DFT results

Ca3Ag2Zn2P4 (P-3m1) | HSE06 hybrid DFT | calculated min. direct gap 0.09 eV | calculated band gap with SOC 0.08 eV